Calculated properties

Task: estimate the DFT-PBEsol result for Zr3AuZn2 (space group P4mm).
Answer: minimum optical phonon frequency ω_min at the Γ point (imaginary modes negative) 73.54 cm⁻¹, e-ph resistivity at room temperature (I ∥ ab) 40.35 uOhm cm, c-axis electron-phonon resistivity at room temperature 123.5 uOhm cm, electron-phonon interaction constant lambda 0.334 and electron mean free path (EMFP) at room temperature 4.901 nm

Q: What does rev-vdW-DF2 give for chalcopyrite lithium gallium diselenide?
A: The orientationally averaged effective hole mass (harmonic average) is 0.428 m0.

Q: What does PET-OMat-S (machine-learned potential) give for MnAlSi (space group Pnma)?
A: The atomic volume is 12.1 Å³/atom.

Q: What does DFT-HSE06 give for AlNiZnZr (space group P-3m1)?
A: The elastic constant C33 is 213.6 GPa, the elastic constant C44 is 67.48 GPa, the Poisson's ratio (Hill) is 0.271, the longitudinal acoustic velocity (polycrystalline average) is 5.771 km s⁻¹, the transverse sound velocity vt of the polycrystalline aggregate is 3.235 km s⁻¹ and the Debye temperature from elastic wave velocities is 428.5 K.

Q: What does DFT-PBEsol give for BiBr6CdCs (space group P312)?
A: The Voigt–Reuss–Hill shear modulus is 4.15 GPa, the Young's modulus (Voigt–Reuss–Hill average) is 11.17 GPa, the elastic constant C11 is 22.37 GPa, the elastic constant C12 is 12.50 GPa and the elastic constant C13 is 9.40 GPa.

Task: estimate the PET-OMat-S (machine-learned potential) result for MgSn5Te6 (space group C2/m).
Answer: Voigt–Reuss–Hill shear modulus 20.41 GPa, Young's modulus (Voigt–Reuss–Hill average) 52.07 GPa, Poisson's ratio (Hill) 0.276, longitudinal acoustic velocity (polycrystalline average) 3.318 km s⁻¹, transverse sound velocity vt of the polycrystalline aggregate 1.846 km s⁻¹ and Debye temperature from elastic wave velocities 192.9 K

Task: estimate the PET-OMat-S (machine-learned potential) result for GaTi3Zn2 (space group P4/mmm) (remark: without LO-TO splitting).
Answer: maximum zone-center phonon frequency (no LO-TO splitting) 249 cm⁻¹

Q: What does r2SCAN+SOC give for AlPdTi (space group P63/mmc)?
A: The D(E) averaged from about 0.2 eV below to about 0.2 eV above EF is 0.705 states/eV per atom.

Task: estimate the DFT (LDA) result for BaSi4Sr (space group Immm).
Answer: calculated E_gap 0.00 eV

Task: estimate the r2SCAN+D3(BJ) result for HS2Sb (space group C2/m) (+2.4% biaxial strain in the (010) plane, other dimensions held).
Answer: mean nearest-neighbor separation 1.888 Å, shortest H–neighbor distance in the first coordination shell 1.351 Å and maximum distance from H to its first-shell neighbors 1.351 Å

Q: What does DFT-PBEsol give for CsLi2Sb (space group Amm2)?
A: The ΔHf is -0.56 eV/atom.

Q: What does SOGGA give for LuNi2Si2 (space group I4/mmm)?
A: The D(E) averaged from about 0.2 eV below to about 0.2 eV above EF is 0.606 states/eV per atom.

Task: estimate the DFT-HSE06 result for Mg3BN3 (space group P4/mmm).
Answer: calculated Eg^dir 1.453 eV

Task: estimate the MGGAC result for CaNb2O6 (space group C2/m).
Answer: calculated Eg^dir 4.350 eV

Task: estimate the TPSSh result for MgTe6Zn5 (space group P3m1) (+0.8% biaxial strain in the (10-10) plane).
Answer: calculated Eg^dir 2.017 eV

Task: estimate the DFT (LDA) result for ScZnGa5 (space group P4/mmm).
Answer: D(E) averaged from about 0.2 eV below to about 0.2 eV above EF 0.318 states/eV per atom

Q: What does DFT-r2SCAN give for CdMgS3Sn (space group P3m1)?
A: The ΔHf is -0.91 eV/atom.

Task: estimate the MS2 result for CaHe2HfF6 (space group Fm-3m) (remark: doubtful: it includes the strain energy of another functional's geometry).
Answer: ΔHf -3.00 eV/atom

Q: What does r2SCAN+D3(BJ) give for BiSeBr (space group P21/m)?
A: The atomic volume is 32.4 Å³/atom.

Q: What does DFT-PBEsol give for As3GaIn5PSb2 (space group P1) (-2.4% biaxial strain in the (010) plane)?
A: The atomic volume is 28.0 Å³/atom.

Task: estimate the SCAN+rVV10 result for LaRb2S4Sc (space group P-3m1).
Answer: ΔHf -2.10 eV/atom

Q: What does DFT-r2SCAN give for Cu8Co (space group I4/mmm)?
A: The D(E) averaged from about 0.2 eV below to about 0.2 eV above EF is 0.336 states/eV per atom, the spin polarisation near the Fermi level is -9.48 % and the maximum site-projected spin moment is 1.861 μ_B.

Task: estimate the r2SCAN+D4 result for AgCuF6 (space group P312) (+3.6% shear strain between [11-20] and [1-100]).
Answer: maximum site-projected spin moment 1.060 μ_B, E(ε) − E(0) 1.380 meV per atom and shear stress 1.048 GPa

Task: estimate the SCAN result for Cu2GaIr (space group P4/mmm).
Answer: D(E) averaged from about 0.2 eV below to about 0.2 eV above EF 0.294 states/eV per atom and Fermi velocity averaged over the Fermi surface 6.372 10⁵ m/s